Computed values

## Zn3GaAlN4 (space group Cc)
SevenNet-l3i5 (machine-learned potential) results
heat of formation: -0.33 eV atom⁻¹